With DFT (PBEsol), we obtain for the (001) surface of LuSn2 [Cmcm] (4.3 Å film) a surface energy of 0.92 J/m2.
Calculations on the (111) facet of cubic Pd<sub>6</sub>BBi<sub>2</sub> [No. 225] (d<sub>slab</sub> = 4.8 Å) with vdW-DF2 (remark: doubtful: it includes the strain energy of another functional's geometry) yield a surface energy of 0.48 J/m2.
With hybrid DFT (HSE06), we obtain for the (100) surface of BaZrN2 [P4/nmm] (4.1 Å film) a surface energy of 0.83 J/m2.
With DFT (PBEsol), we obtain for the (101) facet of tetragonal CsRu<sub>2</sub>As<sub>2</sub> [No. 139] (d<sub>slab</sub> = 3.9 Å) a surface energy of 1.17 J/m2.
With DFT (r2SCAN), we obtain for the (010) surface of SrCuMnSe3 [P21/m] (5.9 Å film) a surface energy of 0.55 J/m2.
Calculations on the (110) facet of tetragonal TiAu<sub>2</sub>Al [No. 123] (d<sub>slab</sub> = 4.3 Å) with DFT (LDA) (remark: doubtful: it includes the strain energy of another functional's geometry) yield a surface energy of 1.40 J/m2.
Calculations on the (100) facet of orthorhombic ZrNiGe [No. 62] (d<sub>slab</sub> = 9.8 Å) with DFT (LDA) (remark: doubtful: it includes the strain energy of another functional's geometry) yield a surface energy of 2.49 J/m2.
With DFT (PBEsol), we obtain for the (10-10) facet of trigonal La<sub>3</sub>Sb<sub>2</sub>S [No. 164] (d<sub>slab</sub> = 3.8 Å) a surface energy of 1.26 J/m2.